Simulation summary

Formula, Space group, System, Method, Remark, Result
3C-SiC, "F-43m, no. 216", "Ag substitutional on Si, 3C polytype, charge -2, spin 1/2, about C3v symmetry, nucleus: C with 3 Si at 1.83 to 1.84 Å and 1 Ag at 2.16 Å, with the most spin", r²SCAN on HSE06 geometries, in a test radical the isotropic part was over 25% off the all-electron value, isotropic ¹³C hyperfine coupling a 69.9 MHz; axial ¹³C hyperfine coupling b (A∥ = a + 2b) 39.0 MHz
cubic diamond (C), -, "complex formed by Si at a substitutional site and N at a substitutional site, charge 0, spin 1/2, about Cs symmetry, nucleus: C with 4 C at 1.53 to 1.54 Å, 3.72 Å from the atom with the most spin, mean of 2 alike", DD-PBE0 on HSE06 geometries, -, isotropic ¹³C hyperfine coupling a 13.0 MHz; axial ¹³C hyperfine coupling b (A∥ = a + 2b) 1.21 MHz; net spin on the atom (in its Voronoi cell) 0.010 electrons